## TiVPd2Si4 in P4/mmm
hybrid DFT (HSE06) results
remark: without LO-TO splitting
highest zone-center phonon frequency: 361 cm-1